DFT results

Calculations on the aqueous conversion of [Co(NH3)2(H2O)4]²⁺ (octahedral, quartet) to [Co(NH3)2(H2O)3]²⁺ (trigonal bipyramidal, quartet) (balanced by liquid water) with r2SCAN-D4/SMD//B3LYP-D4 with no outer waters (remark: not checked against measurements) yield a standard Gibbs free energy change at 25 °C of 9.9 kJ/mol.

Calculations on the aqueous conversion of [WO(HO2)(O2)2(H2O)]⁻ (distorted pentagonal bipyramidal, singlet, ligand bound by 5 O, protonated at O) to [WO(HO2)(O2)2]⁻ (pentagonal pyramidal, singlet, ligand bound by 5 O, protonated at O) (balanced by liquid water; ligand, in any protonation state: peroxide) with LC-ωPBE-D3(BJ)/SMD//B3LYP-D4 with no outer waters (remark: not checked against measurements; a structure keeps a stray imaginary mode) yield a standard Gibbs free energy change at 25 °C of -4.9 kJ/mol.

Calculations on the aqueous conversion of [Pb(HPO4)(H2O)3] (seesaw, singlet, ligand bound by 1 phosphoryl O, protonated at phosphoryl O) to [Pb(HPO4)(H2O)4] (square pyramidal, singlet, ligand bound by 1 phosphoryl O, protonated at phosphoryl O) (balanced by liquid water; ligand, in any protonation state: phosphate) with ωB97M-V/SMD//B3LYP-D4 with 12 explicit outer waters and a learned potential's vibrations (remark: not checked against measurements; unsure by about 10 kJ/mol) yield a standard Gibbs free energy change at 25 °C of 5.0 kJ/mol.

With ωB97M-V/SMD//B3LYP-D4 with 12 explicit outer waters and a learned potential's vibrations, we obtain for the aqueous conversion of [Zn(C3H4N2)(H2O)5]²⁺ (octahedral, singlet, ligand bound by 1 ring N, protonated at ring N) to [Zn(C3H4N2)(H2O)4]²⁺ (trigonal bipyramidal, singlet, ligand bound by 1 ring N, protonated at ring N) (balanced by liquid water; ligand, in any protonation state: imidazole) (remark: not checked against measurements; unsure by about 10 kJ/mol) a standard Gibbs free energy change at 25 °C of 4.0 kJ/mol.

With PBE0-D3(BJ)/SMD//B3LYP-D4 with no outer waters, we obtain for the aqueous conversion of [HfF3(OH)(H2O)2] (octahedral, singlet) to [HfF3(OH)(H2O)3] (capped octahedral, singlet) (balanced by liquid water) (remark: not checked against measurements) a standard Gibbs free energy change at 25 °C of 33.7 kJ/mol.

With LC-ωPBE-D3(BJ)/SMD//B3LYP-D4 with no outer waters, we obtain for the aqueous conversion of [Sr(SO4)(H2O)7] (dodecahedral, singlet, ligand bound by 1 sulfuryl O) to [Sr(SO4)(H2O)6] (pentagonal bipyramidal, singlet, ligand bound by 1 sulfuryl O) (balanced by liquid water; ligand, in any protonation state: sulfate) (remark: not checked against measurements) a standard Gibbs free energy change at 25 °C of -4.4 kJ/mol.

With r2SCAN-D4/SMD//B3LYP-D4 with no outer waters, we obtain for the aqueous conversion of [Ru(HO2)(H2O)5]³⁺ (octahedral, triplet, ligand bound by 1 O, protonated at O) to [Ru(HO2)(H2O)5]³⁺ (octahedral, singlet, ligand bound by 1 O, protonated at O) (ligand, in any protonation state: peroxide) (remark: not checked against measurements; a structure keeps a stray imaginary mode; a ligand is largely a radical, so the oxidation state is only formal) a standard Gibbs free energy change at 25 °C of 8.1 kJ/mol.

Calculations on the change from octahedral [SnCl3(OH)(H2O)2] (S = 0) to trigonal bipyramidal [SnCl3(OH)(H2O)] (S = 0) in aqueous medium (balanced by liquid water) with ωB97M-V/SMD//B3LYP-D4 with no outer waters (remark: not checked against measurements) yield a standard Gibbs free energy change at 25 °C of 19.9 kJ/mol.